DFT results

| formula | symmetry | functional | remark | Γ-point LO phonon wavenumber [cm^-1] | measured |
|---|---|---|---|---|---|
| CrO6Sc3 | R-3 | r²SCAN+D4 | the highest of several in any direction; with HSE06's ε∞ | 762 | - |
| inverse spinel Fe2NiO4 | Imma | DFT-HSE06 | the highest of several in any direction | 712 | - |
| pyrochlore Nd2O7Zr2 | - | DFT-HSE06 | the highest of several | 677 | - |
| ClHg | I4/mmm | BLYP | the highest of several in any direction | 279 | - |
| monoclinic MgO4W | - | r²SCAN0 | the highest of several in any direction | 968 | - |
| rock-salt InTe | - | DFT (LDA) | the same as its TO mode, since it is a metal in this method | 92.9 | - |
| Nb3Br8 | R-3m | RPBE | it relaxed far from the starting structure; the highest of several in any direction | 286 | - |
| pyrophanite (MnO3Ti) | - | r²SCAN+D4 | the highest of several in any direction; with HSE06's ε∞ | 774 | - |
| cassiterite (O2Sn) | - | RPBE | the highest of several in any direction | 660 | - |
| FeMo2O8Rb | P-3m1 | PBE+U | the highest of several in any direction | 938 | - |
| F6Rb2Zr | P-3m1 | PBE+D3 | the highest of several in any direction | 562 | - |
| scheelite-type MoO4Sr | I4_1/a | DFT-PBEsol | the highest of several in any direction | 903 | - |
| matlockite-type BiIO | - | r²SCANh | the highest of several in any direction | 507 | - |
| orthorhombic FeO3Y | - | r²SCAN+rVV10 | the highest of several in any direction; with HSE06's ε∞ | 696 | - |
| Ruddlesden-Popper O4Sr2Ti | I4/mmm | PBE+D3 | the highest of several in any direction | 718 | - |
| tetragonal BaMoO4 | - | revPBE | the highest of several in any direction | 870 | - |
| CrK2O4 | Pnma | DFT-r2SCAN | the highest of several in any direction | 992 | - |
| BaMnO3 | P6_3mc | revPBE+D3 | the highest of several in any direction | 658 | - |
| beta-Ag2MoO4 | - | DFT-PBEsol | the highest of several | 838 | - |
| Na2O7Ti3 | P2_1/m | r²SCAN0 | the highest of several in any direction | 1005 | - |
| tetragonal BiOBr | P4/nmm | r²SCAN+rVV10 | the highest of several in any direction | 526 | - |
| orthorhombic Al2O12W3 | - | revPBE | the highest of several in any direction | 1004 | - |
| rock-salt EuS | Fm-3m | PBE+D3 | the same as its TO mode, since it is a metal in this method | 216 | zone-centre LO phonon 278 cm⁻¹ (cubic, 2 K, IR measurement) |
| WTe2 | Pmn21 | PBE+U | the highest of several in any direction | 165 | - |